First-principles data

We ran r2SCAN+D3(BJ)-ATM on a (0 0 1)-oriented surface of monoclinic FO₃PSr in P2₁/c (3.4 Å thin film) and found that its E_vac − E_VBM is 6.90 eV. We ran r2SCAN+D4+SOC on an ultrathin sheet of rhombohedral BrH₂Lu in R3̄m (1 ML) and found that its E_vac − E_VBM is 4.90 eV. When a (112̄0)-oriented surface of rhombohedral Al₂NP in R3m (6.9 Å thin film) is calculated with HSE06, the E_vac − E_VBM is 5.75 eV. We ran r2SCAN+rVV10 on substitutional Pb on the As site in a sheet of AsP₃ (1 of 12 replaced) (remark: doubtful) and found that its E_vac − E_VBM is 5.47 eV. We ran r2SCAN on the (010) surface of SnGeSeTe in R3m (6.3 Å film) and found that its E_vac − E_VBM is 4.60 eV. We ran AM05 on a (112̄0)-oriented surface of rhombohedral CdPbSTe in R3m (6.3 Å thin film) and found that its E_vac − E_VBM is 4.93 eV. When a (1 0 0)-oriented surface of tetragonal ordered CdSe₀.₆Te₀.₄ in I4̄m2 (6.6 Å thin film) is calculated with HISS, the E_vac − E_VBM is 6.09 eV. When a (0 1 0)-oriented surface of monoclinic Ga₂SeTe₂ in Cc (7.0 Å thin film) is calculated with r2SCAN, the E_vac − E_VBM is 4.87 eV.